CuAl₃P₂S₂ in P-4m2; HSE06; calculated band gap: 2.27 eV
Cs2AgSbCl6 double perovskite in Fm-3m; GW (G0W0 from HSE06); calculated band gap: 2.75 eV
Zr₂PbP in P6₃/mmc; HSE06; calculated band gap: 0.00 eV
NaLa₂TlTe₄ in P2/m; HSE06; calculated band gap: 1.56 eV
Ga₄AlAs₂Sb₃ in Imm2; r2SCAN; calculated band gap: 0.44 eV
Pb₃SnSe₃Te in Amm2, -3% biaxial (001) strain at constant perpendicular cell length; CAM-B3LYP (remark: doubtful: the run may have ended in a false, metastable or unconverged electronic or spin state); calculated band gap: 0.97 eV
zinc-blende SiSn, under biaxial strain of +0.75% in the (111) plane; HSE06; calculated band gap: 0.96 eV
Si₆H₁₈F₂N₂Pd in C2/m; r2SCANh; calculated band gap: 3.63 eV
CuBeSe₂ in I-42d, under uniaxial strain of +1% in the [110] direction, other dimensions fixed; HSE06; calculated band gap: 0.00 eV
Tl₂SeCl₄Br₂ in I4/mmm, +3% biaxial (001) strain at constant perpendicular cell length; HSE06; calculated band gap: 2.95 eV
NbCo₃Si₂ in P4/mmm, lattice fixed to that of NbCo₃Ge₂; PBEsol; calculated band gap: 0.00 eV
C2H6Te2 in P212121; HSE06+D3(BJ); calculated band gap: 3.00 eV